Calculated properties

PET-OMat-S (machine-learned potential) run on Bi2Sb2Se3Te3 (#8) finished: formation energy per atom = -0.23 eV/atom
PBE run on Cd4As2S (P3m1), (11-20) surface, 8.9 Å film finished: VBM depth below vacuum = 5.06 eV
LAK run on Tl6NbAsSe8 (#215) (remark: doubtful: it includes the strain energy of another functional's geometry) finished: formation energy per atom = -0.56 eV/atom
WC run on boron subphosphide (B6P) (#166), neutral B vacancy defect (VB) (next to 5 B and 1 P), 28-site supercell, μ_P at the P-rich limit (remark: doubtful: it includes the strain energy of another functional's geometry) finished: ΔE_f = 4.63 eV